- low-density amorphous InGaZnO<sub>4</sub> (4.75 g/cm³), O atom (bonded to 2 Ga and 1 Zn; 2.92 Å from the defect) at interstitial H (charge -1; as a hydroxyl; nearest metals Ga at 2.4 Å, Zn at 2.6 Å, In at 2.6 Å, Ga at 3.0 Å and Ga at 3.1 Å): LAK on r2SCAN geometries (remark: such values missed their lab check; a learned potential made the glass; metals trap two of the electrons, and in HSE06 such forms are almost never as stable as charge +1; includes a lasting rearrangement of the glass) electric quadrupole coupling constant C_Q of the O-17 nucleus 3.72 MHz